r2SCAN with spin–orbit coupling run on CaO₆Pt₃ (Cmmm, No. 65), holes (remark: The undoped crystal's own electrons and holes change the coefficient by 10 μV/K or more up to 10¹⁸ per cm³ at 300 K, up to 10²⁰ at 600 K and up to 10²⁰ at 900 K, and the second set's often at heavier doping and lower temperature too. Those values hang on the gap, and on giving electrons and holes the same relaxation time. r2SCAN usually makes a gap too narrow. HSE06 gives these bands a gap of 1.02 eV) finished: thermopower S with 1e+18 carriers/cm³ at 300 K = 460 μV/K, thermopower S with 1e+19 carriers/cm³ at 300 K = 478 μV/K, thermopower S with 1e+20 carriers/cm³ at 300 K = 285 μV/K, thermopower S with 1e+21 carriers/cm³ at 300 K = 73 μV/K
HSE06 with spin–orbit coupling run on tungsten(VI) oxytetrachloride (I4, No. 79), CB electrons finished: thermopower S with 1e+18 carriers/cm³ at 300 K = -626 μV/K, thermopower S with 1e+19 carriers/cm³ at 300 K = -428 μV/K, thermopower S with 1e+20 carriers/cm³ at 300 K = -236 μV/K, thermopower S with 1e+21 carriers/cm³ at 300 K = -86 μV/K